reactant complex of the gas-phase oxidative addition RhCp + SiH2Cl2 → RhH(SiHCl2)Cp, triplet by ωB97M-V//ωB97X-D3(BJ) (remark: not checked against measurements) → enthalpy at 298 K relative to the separated reactants -55.8 kJ/mol
β-silicon nitride, complex formed by C at the N position and H in an interstitial position, charge 0, Cs symmetry by r2SCAN meta-GGA → bond length C-H (at the defect) 1.107 Å, net spin moment 0 μB
a-In–Ga–Zn–O with cation ratio In:Ga:Zn = 5:1:6, O vacancy (charge +1; the missing O was bonded to 3 In and 1 Zn; nearest metals Zn at 1.8 Å, In at 2.3 Å, In at 2.5 Å, In at 2.8 Å and In at 2.9 Å) by HSE06 hybrid DFT (remark: not checked against measurements; a learned potential made the glass; it may ionize in a larger cell) → energy relative to the mean of the two neighbouring charge states (positive if this form is never stable) 0.96 eV
P42/nmc-phase HfO₂ whose cation sites are 12.5% Sc and whose O sites are 3.12% vacant, the vacancies compensating the dopant, clamped to the polar phase's (001) plane at -2% biaxial strain, in its own lowest orientation, one quasi-random Hf28Sc4O62 cell by r2SCAN meta-GGA (remark: not checked against measurements; the tetragonal cell is distorted, and is tetragonal only on average) → shortest edge of the pseudocubic cell 4.940 Å, middle edge of the pseudocubic cell 5.116 Å, longest edge of the pseudocubic cell 5.178 Å
slab model of the tetragonal ZrO₂ (112) surface (P42/nmc, free-standing, 8 cation layers), indexed on a 3.6 × 3.6 × 5.2 Å cell, with 1 × (O replaced by NH) on each face per 37 Å² cell by r2SCAN+rVV10 (remark: not checked against measurements; it may have no barrier to the lower form; sensitive to the arrangement of H; only metastable) → magnitude of the difference between its faces' vacuum levels 0.01 eV, change in ionisation energy from the bare film (from the bulk band edge, mean of both faces) 0.88 eV
surface reaction CH₃C* + O* ⟶ CH₂C* + OH* on the W(110) slab by r2SCAN+rVV10//rev-vdW-DF2 (remark: not checked against measurements) → reaction energy (each species adsorbed separately) 1.21 eV
the aqueous cleavage of the Si-Si bond of SiH2(OH)-SiH2CH3 (a cluster model of carbon-doped silicon) by F⁻, 3 further explicit waters, etchant at 1 mol/L, associative path by r2SCAN-D4/SMD//B3LYP-D4 (remark: this method missed its lab check) → Gibbs energy barrier at 25 °C (largest rise from the reactants or any minimum reached first) 80.4 kJ/mol, log10 of the Eyring rate per bond in s⁻¹ (25 °C, 1 mol/L of etchant) -1.3
bare monoclinic HfO2(-111), C atom (bonded to H and 2 C; one of 3 alike) of intact adsorbed pyridine, coverage 0.76 per nm² by r2SCAN ΔSCF on r2SCAN+rVV10 geometries (remark: its lab check passed, but had no case like this) → core-level C 1s binding energy (from the vacuum level of the adsorbate-free surface, calibrated to one measured line) 290.90 eV
the reaction SiI3* → SiI2* + I* on Ru/Si-terminated CsCl-type RuSi(110) by harmonic transition-state theory on RPBE//rev-vdW-DF2 → log10 of the forward rate constant in s⁻¹ (200 °C) 7.8, log10 of the forward rate constant in s⁻¹ (300 °C) 8.6, log10 of the forward rate constant in s⁻¹ (400 °C) 9.3, log10 of the backward rate constant in s⁻¹ (300 °C, per site at unit coverages) 10.6
Mo(110) slab with a p(2×1) array of O adatoms in threefold-coordinated hollows (½ monolayer), intact adsorbed SiHMe3, coverage 0.89 per nm² by r2SCAN on r2SCAN+rVV10 geometries (remark: at best metastable, as a reacted form is lower) → work function with the adsorbate 4.23 eV
amorphous Al₂O₃ with 7.2 OH/nm², reaction CF3COOH → O2CCF3* + H*, 1.11 nm² cell by optB88-vdW//r2SCAN+rVV10 (remark: r2SCAN+rVV10 missed its lab check on barriers; one patch of a glass that a learned potential made; other bonds change too; the slab has a lower form) → activation barrier (from the adsorbed state) 0.12 eV, transition-state energy (relative to the separated reactants) -1.27 eV
SeOCl₂ → SeCl₂ + O (gas phase) by B2GP-PLYP-D3(BJ)//ωB97X-D3(BJ) (remark: not checked against measurements) → bond dissociation energy at 0 K 3.66 eV
zinc-blende AlAs [F-43m], Sb on Al's site, neutral, 1e20 defects/cm³ by PBEsol (partly with r2SCAN force constants) + T-matrix and Boltzmann transport (remark: the same calculation in r2SCAN missed its lab check; from a small supercell, whose images affect the defect strongly) → lattice thermal conductivity at 200 K 26.5 W/(m K), lattice thermal conductivity at 400 K 17.0 W/(m K), lattice thermal conductivity at 600 K 12.5 W/(m K)
one N atom on free-standing pristine monolayer 1H-WS2, at the transition state for passing through by r2SCAN+rVV10 (remark: bonds of the sheet break open) → harmonic wavenumber of the guest with the sheet held still (highest mode) 824 cm-1, harmonic wavenumber of the guest with the sheet held still (2nd highest mode) 561 cm-1, harmonic wavenumber of the guest with the sheet held still (3rd highest mode) 425 cm-1
Al2La [Fd-3m], Al on La's site by r2SCAN + dilute-defect thermodynamics with r2SCAN vibrations (remark: not checked against measurements) → log10 of the equilibrium concentration per lattice site at 400 °C (stoichiometric crystal) -11.9, log10 of the equilibrium concentration per lattice site at 400 °C (0.2 at.% excess Al) -2.7, log10 of the equilibrium concentration per lattice site at 400 °C (0.2 at.% excess La) -24.4
gaseous Ge(OEt)⁺, singlet, cation of: ethoxogermanium by ωB97X-D3(BJ) → zero-point energy 1.922 eV
anatase (titanium dioxide), Sr at the Ti position by HSE06 hybrid DFT (remark: a further charge may be stable) → highest stable charge 0.00 e, lowest stable charge -2 e
amorphous InGaZnO₄ with a surface OH density of 6.9 nm⁻², reaction O-H* + InCl3 → O-InCl2* + HCl (first ligand exchange), 1.16 nm² cell by HSE06-D3(BJ)//r2SCAN+rVV10 (remark: one patch of a glass that a learned potential made) → computed gap of the thin slab with its surface states (before the step) 3.01 eV, highest occupied level of the slab (before the step, relative to vacuum) -6.69 eV, lowest unoccupied level of the slab (before the step, relative to vacuum) -3.68 eV, computed gap of the thin slab with its surface states (at the transition state) 2.92 eV, computed gap of the thin slab with its surface states (after the step, with any gaseous product gone) 2.97 eV, highest occupied level of the slab (after the step, with any gaseous product gone, relative to vacuum) -7.34 eV
the reaction N2* → 2 N* on Si-terminated NbSi2(10-12) by harmonic transition-state theory on optB88-vdW//rev-vdW-DF2 (remark: the same calculation in rev-vdW-DF2 missed its lab check on barriers; the surface itself rearranges) → log10 of the backward rate constant in s⁻¹ (300 °C, per site at unit coverages) -10.9
gaseous SeMe(SH)⁻, doublet, anion of: methyl(sulfanyl)selenium by ωB97X-D3(BJ) → zero-point energy 1.220 eV, lowest harmonic wavenumber 59 cm-1, highest harmonic wavenumber 3155 cm-1
substitutional Ga at the Zr site 1.1 Å below the Si-terminated ZrSi₂(021) surface, axes c < a < b, Ga relaxes off the site by rev-vdW-DF2 (remark: this method missed its lab check on pure metals) → substitution energy (Ga taken from gaseous GaH3 minus 3/2 H2, Zr returned to solid Zr) 1.25 eV
first transition state in the aqueous cleavage of the Ge-Cl bond of Ge(OH)3-Cl by H3PO4, 3 further explicit waters, etchant at 1 mol/L, associative path; at this point: Ge-O forms by ωB97M-V/SMD//B3LYP-D4 → Ge-Cl Wiberg bond order (bond to the leaving group) 0.84, intrinsic atomic orbital charge on the central Ge 1.61 e, intrinsic atomic orbital charge on the leaving Cl -0.36 e, Ge-O Wiberg bond order (forming bond) 0.10
gaseous tris(ethylcyclopentadienyl)yttrium (Y(EtCp)3), C atom (bonded to 3 C and Y; one of 3 alike), isolated molecule by HSE06 ΔSCF on r2SCAN+rVV10 geometries (remark: its lab check passed, but lacked some of these elements) → core-level C 1s binding energy (from the vacuum level, calibrated to one measured line) 289.60 eV, core-level C 1s binding-energy shift (relative to C bonded to 4 H in gaseous CH4) -1.24 eV
the gas-phase reaction Ge(NH2)(NMe2)3 → Ge(NMe2)3 + NH2 by PBE0-D3(BJ) → Ge-N distance to the leaving ligand in the reactant 1.834 Å, total Wiberg-Mayer bond order to the leaving ligand 0.86, relaxed force constant of the bond that breaks 312 N/m, Bader charge on the leaving ligand in the reactant -0.54 e, electronic dissociation energy to unrelaxed fragments 382 kJ/mol